When a Zn_In-F_O pair in bixbyite In2O3 (Ia-3, no. 206) (defect charge +1, S = 1/2, In position (6 × O, d_avg = 2.19 Å), ~C1 point symmetry) is calculated with HSE06, the net unpaired spin on all fluorine atoms combined is 0.00 electrons, the net unpaired spin on all indium atoms combined is -0.03 electrons, the net unpaired spin on all oxygen atoms combined is 1.01 electrons and the net unpaired spin on all zinc atoms combined is 0.01 electrons. We ran DD-PBE0 on HSE06 geometries on a F_O-F_O pair in Si2N2O (Cmc21, no. 36) (net charge -1, electron spin 1/2, roughly Cs local symmetry) (remark: this charge is never the stable one) and found that its net unpaired spin on all fluorine atoms combined is 0.18 electrons, its net unpaired spin on all nitrogen atoms combined is 0.20 electrons, its net unpaired spin on all oxygen atoms combined is 0.01 electrons and its net unpaired spin on all silicon atoms combined is 0.61 electrons.